Computed values

When Pt on Al's site in YAl3N4 [Cm] (an ordered alloy, on the 2a site with 4 N neighbours at a mean 1.95 Å) is calculated with r2SCAN (remark: the spin is unsure), the local moment on the Pt atom (charge +2, in its PAW sphere) is 0.26 μB, the local moment on the Pt atom (charge 0, in its PAW sphere) is 0.43 μB and the local moment on the Pt atom (charge -2, in its PAW sphere) is 0.39 μB.